Calculated properties

MoCu₃ in Pm3̄n was studied in MACE-MPA-0 (machine-learned potential), where its energy relative to the Pmmn phase equals 151.6 meV atom⁻¹.

RhPd₃ in Pmmm was studied in HSE12s (remark: doubtful: it includes the strain energy of another functional's geometry), where its energy relative to the Pmmn phase equals -50.39 meV atom⁻¹.

CsNa2As in R3m was studied in r²SCAN, where its energy relative to the Pmmn phase equals 27.22 meV atom⁻¹.

Au₃Ge in I4/mmm was studied in PET-OMat-S (machine-learned potential), where its energy relative to the Pmmn phase equals 9.11 meV atom⁻¹.

PtCu in C2/m was studied in MEAM (force field), where its energy relative to the Pmmn phase equals -33.18 meV atom⁻¹.

Within r2SCAN-L, Au2CuIn in I-4m2 (remark: doubtful: it includes the strain energy of another functional's geometry) is found to have an energy relative to the Pmmn phase of 12.88 meV atom⁻¹.

Within LDA, MoNi₃ in P6₃/mmc (remark: doubtful: it includes the strain energy of another functional's geometry) is found to have an energy relative to the Pmmn phase of 63.53 meV atom⁻¹.

Within WC, ordered Mg₀.₅Zn₀.₅O in R3̄m (remark: doubtful: it includes the strain energy of another functional's geometry) is found to have an energy relative to the Pmmn phase of 1.31 meV atom⁻¹.

Within HSE06, Au2InSn in R-3m (remark: doubtful: it includes the strain energy of another functional's geometry) is found to have an energy relative to the Pmmn phase of 104.4 meV atom⁻¹.